ClCuIO2Sr2 in #107, (1 0 0) facet, 9.9 Å thick film / HSE06 (remark: doubtful: it includes the strain energy of another functional's geometry) / surface energy per unit area 0.77 J/m²